{"compound": "calcium nitride (Ca₃N₂)", "space_group": "C2/m, monoclinic", "method": "r²SCAN", "minimum Ca–N interatomic distance [Å]": 2.32}